DFT results

transition-state theory on rev-vdW-DF2//r2SCAN+rVV10 (no better than guessing on published processes) gives the initial uptake of MoCl5 after the inhibitor tris(dimethylamino)(methyl)silane (100 Pa; a layer with a one-molecule gap in each cell wherever it stays) on bare W(110) versus amorphous Si3N4 with 4.3 NH2 and 4.3 NH per nm² (precursor at 10 Pa) (remark: this method missed its lab check on sticking probabilities; first steps on ideal surfaces, not a film's selectivity; one patch of a glass that a learned potential made; the slab has a lower form; this approach missed its lab check on selectivity; uptake on Si3N4 may be too high; uptake on W(110) may be too high) a log10 of the uptake rate ratio of W(110) to Si3N4 at 250 °C of 0.0 and a log10 of the uptake rate ratio of W(110) to Si3N4 at 400 °C of 0.5.

r2SCAN + Landauer transport predicts that the rock-salt TiN(111)–fcc Ir(111) boundary where TiN ends in a plane of Ti atoms (listed from the bottom up, matched at 13:16 surface cells, strained by up to 0.4%, each crystal's close-packed rows turned from the last one's by 14°) (remark: this method missed its lab check on sharp joins of pure metals; an idealized interface) has a resistance-area product of 0.855 fΩ m², an average reflected fraction of electrons incident from the lower TiN crystal of 49.5 %, a R̄ (incident from top Ir) of 64.6 % and a G/A (Landauer) of 0.6675 ×10¹⁵ S/m².

optB88-vdW//rev-vdW-DF2 gives *CH3C(CH)N + *O → *CH2C(CH)N + *OH on Mo(111) (remark: the same calculation in rev-vdW-DF2 missed its lab check) an activation barrier from reactants adsorbed at infinite separation of 1.16 eV.

r2SCAN+rVV10 gives the reaction GeH3* → GeH2* + H* (decomposition of an adsorbed fragment; the group's H moves to a surface Si atom that is two bonds from its site, and its Ge atom bonds to a surface Si atom that is bonded to its site) at the two atoms of one dimer (Si-GeH3 and Si-H) on otherwise clean Si(001)-2×1 at ε∥ = −3.0% (2.22 nm² cell) (remark: this method missed its lab check on barriers; a bare dimer is flat rather than buckled in some state; a state with two lone dangling bonds may have a lower, spin-polarized form) an activation energy of 0.71 eV and a barrier for the reverse reaction of 0.75 eV.

transition-state theory on rev-vdW-DF2//r2SCAN+rVV10 predicts that the reaction [C2H3O2]* + Hf(NMe2)4 → NMe2* + [C2H3O2]Hf(NMe2)3* (Hf(NMe2)4 = tetrakis(dimethylamido)hafnium) at a full inhibitor layer of acetic acid (bound by AcOH + OH* → C2H3O2* + H2O; 5.7 per nm²), less one molecule per cell, on wurtzite CoO(0001) with 5.7 bridging OH per nm² (a model of native cobalt oxide) (1.40 nm² cell, gas at 10 Pa) (remark: not checked against measurements; from a constrained structure, not a true saddle; other bonds change too; the top may be a constrained point on the way into the layer; this method nearly closes the oxide's gap; with estimated vibrations) has a log10 of the rate constant from the adsorbed state in s⁻¹ at 250 °C of -16.9.

B2GP-PLYP-D3(BJ)//ωB97X-D3(BJ) gives the gas-phase ion-pair formation e⁻ + WHCl3 → WHCl2⁺ + Cl⁻ + e⁻ (remark: not checked against measurements) a 0 K thermochemical limit for the reaction of 8.88 eV.

LAK + Landauer transport gives Mo substituting for Si at the asymmetric 60° grain boundary (-9 3 4)/(-5 -1 20) in C11b MoSi2 (lowest arrangement found, 1.66 antisite atoms per nm²) (remark: the same calculation in r2SCAN missed its lab check on pure metals' clean boundaries; a lower structure may exist; sensitive to the cell, as the crystal has few channels; may not be converged) a resistance-area product of 24.5 fΩ m², an average electron reflection coefficient, incident from the (-9 3 4) grain of 71.6 %, an average electron reflection coefficient, incident from the (-5 -1 20) grain of 75.2 % and a G/A (Landauer) of 0.02995 ×10¹⁵ S/m².

r2SCAN ΔSCF gives an O atom (neighbours Ga at 1.89 Å (which has 4 O), Ga at 1.94 Å (5 O), Zn at 1.99 Å (3 O), Zn at 2.18 Å (4 O); 2.5 Å from the defect) at an O vacancy (charge 0; the missing O was bonded to 1 Ga and 3 Zn; nearest metals Zn at 1.5 Å, Ga at 1.7 Å, Zn at 1.8 Å, Zn at 2.5 Å and Ga at 3.3 Å) in a-Ga-Zn-O (cation ratio Ga:Zn = 1:1) (remark: not checked against measurements; a learned potential made the glass) an O 1s XPS binding energy shift vs. the mean over O atoms in the defect-free film of 0.23 eV.